| Compound | Symmetry | Case | Method | Remark | Result | experiment |
|---|---|---|---|---|---|---|
| ordered CuGa2S3I0.5Br0.5 | P1 | - | DFT (PBEsol) | doubtful: it relaxed to a cell whose proportions differ from the given one's by over 8% | hole effective mass (harmonic mean over directions) 0.980 m_e; CuGa2S3Br–CuGa2S3I mixing energy (Cm endmembers as reference) -0.251 meV per atom | - |
| MgHg2S3 | Imm2 | - | hybrid DFT (HSE06) | - | E_f -0.69 eV per atom | - |
| AuInLa | Pnma | (001) slab, 12.3 Å thick film | AM05 | - | WF 2.55 eV | - |
| Br2Cs2ORb2 | I4/mmm | - | DFT (r2SCAN) | - | m_e* 0.40 m_e | - |
| NaCaLuH6 | P-6 | neutral O interstitial, 54-atom cell, from the pure elements | hybrid DFT (HSE06) | doubtful: it includes the strain energy of another functional's geometry | defect formation enthalpy ΔH_f -3.57 eV | - |
| Nb6S8Sn | P-3 | neutral point defect V_S (6-fold site), periodic cell with 30 atoms | DFT (PBEsol) | doubtful | near-Fermi-level density of states (DOS, window half-width ≈ 0.4 eV) 0.346 states/eV per atom | - |
| BiNbZr6 | Amm2 | - | vdW-DF2 | - | calculated band-gap energy 0.00 eV | - |
| Al5Ti2 | P-1 | neutral point defect V_Al (site 1 of 3), periodic cell with 28 atoms | HSEsol | - | near-Fermi-level density of states (DOS, window half-width ≈ 0.4 eV) 0.465 states/eV per atom | - |
| S4Te2W3 | Cm | 2D form, 2 layers thick | DFT (r2SCAN) | doubtful | IP 3.62 eV | - |
| GeSe2Te3Y6 | C2/m | (010) slab, 12.4 Å thick film | HSE12s | - | calculated band-gap energy 0.00 eV | - |
| ordered In0.75Al0.25P0.5As0.5 | C2 | neutral point defect Al_As, periodic cell with 32 atoms | DFT (PBEsol) | - | calculated gap between the highest occupied and lowest unoccupied levels 0.000 eV | - |
| GaLaPt2 | P63/mmc | (11-20) slab, 10.9 Å thick film | BEEF-vdW | - | WF 3.86 eV | - |
| CuSe3TlZr | Cmcm | (110) slab, 3.7 Å thick film | MACE-MPA-0 (machine-learned potential) | - | surface energy 0.54 J/m^2 | - |
| Ba3N3Ru | P63/m | neutral point defect V_N, periodic cell with 28 atoms | DFT (r2SCAN) | - | near-Fermi-level density of states (DOS, window half-width ≈ 0.4 eV) 0.633 states/eV per atom | - |
| CrB-type tantalum monoboride | - | point defect Zr_Ta, substituted fraction x = 1/14 | DFT (PBEsol) | - | near-Fermi-level density of states (DOS, window half-width ≈ 0.4 eV) 0.193 states/eV per atom | - |
| C2UV | Pnma | (100) slab, 5.5 Å thick film | DFT (PBEsol) | - | magnetic moment 0.28 μ_B/atom | - |
| Zr2TiSn2Se10 | C2/m | sheet, 2 layers | DFT (r2SCAN) | - | IP 6.00 eV | - |
| AcLa | P4/mmm | - | DFT (r2SCAN) | - | near-Fermi-level density of states (DOS, window half-width ≈ 0.4 eV) 1.566 states/eV per atom; G_VRH 11.99 GPa; polycrystalline Young's modulus (Hill) 30.59 GPa; Poisson's ratio (Voigt–Reuss–Hill average) 0.276; speed of sound (longitudinal, polycrystalline) 2.295 km/s; polycrystalline shear wave velocity 1.277 km/s | - |
| MoRh2Ti3 | P4/mmm | (110) slab, 8.8 Å thick film | HSE12s | - | near-Fermi-level density of states (DOS, window half-width ≈ 0.2 eV) 0.565 states/eV per atom | - |
| NaH | Fm-3m | - | DFT (PBEsol) | - | bulk modulus B_0 24 GPa | bulk modulus 19 GPa (NaCl) |
| Ni3Sn-type InTi3 | - | point defect Na_Ti, Na doping level: 8.33% | AM05 | - | near-Fermi-level density of states (DOS, window half-width ≈ 0.4 eV) 1.288 states/eV per atom | - |
| Cl4Cs2Mg | I4/mmm | (100) slab, 12.6 Å thick film | hybrid DFT (HSE06) | - | IP 6.56 eV | - |
| ordered B2CSe0.25S0.75 | C2 | - | hybrid DFT (HSE06) | - | calculated band-gap energy 2.02 eV | - |
| PbCdSnS3 | P3m1 | (11-20) surface, 8.1 Å film | DFT (PBEsol) | - | calculated minimum direct energy gap 1.361 eV | - |